Simulation summary

Calculations on CaMg3Ag (space group Cmmm) with DFT (r2SCAN) yield a spectral extent of optical hyperbolicity of 0.00 eV and a mean interband ε″ (800–2500 nm) of 38.
With DFT (r2SCAN), we obtain for La2MgAu4Zn3 (space group P-4m2) a spectral extent of optical hyperbolicity of 0.00 eV and a mean interband ε″ (800–2500 nm) of 39.